First-principles data

With GGA-PBEsol, we obtain for Nb3HfO8 in Cmmm an atomic volume of 11.9 Å³ per atom.